Computed values

* OH-terminated amorphous HfO2 (6.7 OH nm⁻²), reaction HfCl4 → HfCl3* + Cl* at a full inhibitor layer of butyltrihydroxysilane (bound by Si(nBu)(OH)3 + OH* → SiC4H11O3* + H2O; 4.2 per nm²), less one molecule per cell,, 1.19 nm² supercell, gas pressure 10 Pa: transition-state theory on ωB97M-V//r2SCAN+rVV10 (remark: not checked against measurements; from a constrained structure, not a true saddle; one patch of a glass that a learned potential made; other bonds change too; the inhibitors move aside, over an unknown barrier; the product can fall back, so it assumes a further step that takes 1 s; the reference layer relaxed to a lower form; the top may be a constrained point on the way into the layer; with estimated vibrations) log10 of the net rate per site in s⁻¹, ignoring competing reactions (150 °C) 1.2, log10 of the net rate per site in s⁻¹, ignoring competing reactions (250 °C) 1.0, log10 of the net rate per site in s⁻¹, ignoring competing reactions (350 °C) 0.8
* bare W(110), reaction HfI4 → HfI3* + I* at a full inhibitor layer of aniline (bound by aniline → C6H6N* + ½ H2; 2.7 per nm²), less one molecule per cell,, 1.48 nm² cell, gas at 10 Pa: transition-state theory on rev-vdW-DF2//r2SCAN+rVV10 (remark: not checked against measurements; with estimated vibrations) Arrhenius activation energy of the reaction from the adsorbed state (250 °C) 0.69 eV, log10 of the rate constant of the reaction from the adsorbed state in s⁻¹ (250 °C) 6.5, log10 of the reaction probability per collision (250 °C) 0.0
* pristine (100) surface of TiN, reaction Mo(cht)(CO)3 → C10H7MoO3* + H* (by C-H scission, on the surface's metal atoms; Mo(cht)(CO)3 = tricarbonyl(cycloheptatriene)molybdenum) at a full inhibitor layer of acetylacetone (enol) (bound by Hacac → C5H7O2* + ½ H2; 3.4 per nm²), 1.78 nm² supercell, gas pressure 10 Pa: transition-state theory on r2SCAN+rVV10 (remark: not checked against measurements; from a constrained structure, not a true saddle; its electronic state is in doubt; with estimated vibrations) log10 of the prefactor of the reaction from the adsorbed state in s⁻¹ (250 °C) 10.8, log10 of the rate constant of the reaction from the adsorbed state in s⁻¹ (250 °C) -35.3
* bare Ru(0001), reaction C2H5S2* → C2H4 + HS* + S* at a full inhibitor layer of 1,2-ethanedithiol (bound by ethanedithiol → C2H5S2* + ½ H2; 3.2 per nm²), 1.57 nm² cell: transition-state theory on optB88-vdW//r2SCAN+rVV10 (remark: r2SCAN+rVV10 missed its lab check on layers' densities and losses; faster ways of decomposing weren't searched; other bonds change too; the product can fall back, so it assumes a further step that takes 1 s; the products may lie far above their lowest places; with estimated vibrations) log10 of the net rate per site in s⁻¹, ignoring competing reactions (150 °C) 12.6, log10 of the net rate per site in s⁻¹, ignoring competing reactions (250 °C) 12.7, log10 of the net rate per site in s⁻¹, ignoring competing reactions (350 °C) 12.7, log10 of the net rate per site in s⁻¹, ignoring competing reactions (450 °C) 11.7
* OH-terminated amorphous SiO2 (4.1 OH nm⁻²), Co(CO)3(NO) adsorbed on a full inhibitor layer of (dimethylamino)trimethylsilane (bound by SiMe3(NMe2) + H* → SiC3H9* + C2H7N; 2.8 per nm²), less one molecule per cell,, in-plane cell area 1.45 nm²: transition-state theory on HSE06-D3(BJ)//r2SCAN+rVV10 (remark: not checked against measurements; its electronic state is in doubt; one patch of a glass that a learned potential made; the slab has a lower form; with estimated vibrations) Arrhenius activation energy of molecular desorption (250 °C) 0.44 eV, log10 of the rate constant of molecular desorption in s⁻¹ (150 °C) 11.5, log10 of the rate constant of molecular desorption in s⁻¹ (250 °C) 12.5